DFT results

Q: What does r²SCAN give for the (11-20) surface of Mn2Fe5Co in P-6m2 (4.9 Å film)?
A: The average DOS within approximately ±0.2 eV of the Fermi level is 0.640 states/eV per atom, the near-EF spin polarization is -53.01 % and the largest atomic spin magnetic moment is 4.228 Bohr magnetons.

Q: What does PBEsol give for the (100) facet of Ag8In in I4/mmm, No. 139 (13.0 Å film)?
A: The average DOS within approximately ±0.2 eV of the Fermi level is 0.295 states/eV per atom.

Task: estimate the HSE06 result for a (010) film of Hf2ZrIn3 (about 13 Å thick ({110} on the underlying tetragonal axes)).
Answer: average DOS within approximately ±0.2 eV of the Fermi level 0.512 states/eV per atom

Task: estimate the r2SCAN+rVV10+SOC result for the (010) facet of Mo2Si8VW in Cmm2, No. 35 (3.9 Å film).
Answer: average DOS within approximately ±0.2 eV of the Fermi level 1.049 states/eV per atom

Q: What does rMS-RPBEl give for FeNiSe4 in C2/m, No. 12?
A: The average DOS within approximately ±0.2 eV of the Fermi level is 0.521 states/eV per atom, the near-EF spin polarization is -42.07 % and the largest atomic spin magnetic moment is 1.426 Bohr magnetons.

Task: estimate the r²SCAN result for a (110)-oriented film of Fe4Ir (about 9 Å thick ({310} on the underlying cubic axes)).
Answer: average DOS within approximately ±0.2 eV of the Fermi level 0.554 states/eV per atom, near-EF spin polarization -38.95 % and largest atomic spin magnetic moment 3.288 Bohr magnetons

Task: estimate the rev-vdW-DF2 result for the (101) surface of PdSn4 in P4/nbm (8.5 Å film).
Answer: average DOS within approximately ±0.2 eV of the Fermi level 0.367 states/eV per atom

Q: What does optB86b-vdW give for the (100) facet of AlCr5 in Cmmm, No. 65 (8.2 Å film) (remark: doubtful)?
A: The average DOS within approximately ±0.2 eV of the Fermi level is 0.887 states/eV per atom, the near-EF spin polarization is 0.20 % and the largest atomic spin magnetic moment is 1.788 Bohr magnetons.

Task: estimate the PBEsol result for the (010) facet of Al4Ca2CuPd in Amm2, No. 38 (10.4 Å film).
Answer: average DOS within approximately ±0.2 eV of the Fermi level 0.521 states/eV per atom

Task: estimate the r2SCAN+D3(BJ) result for the (101) facet of Ge2ScY2 in P4/mbm, No. 127 (9.1 Å film).
Answer: average DOS within approximately ±0.2 eV of the Fermi level 0.715 states/eV per atom

Q: What does PBEsol give for the (100) surface of IrPd2Zn5 in I4/mmm (7.8 Å film) (remark: doubtful)?
A: The average DOS within approximately ±0.2 eV of the Fermi level is 0.446 states/eV per atom.

Task: estimate the WC result for a (100)-oriented film of Ag8Cu (about 9 Å thick ({731} on the underlying cubic axes)).
Answer: average DOS within approximately ±0.2 eV of the Fermi level 0.262 states/eV per atom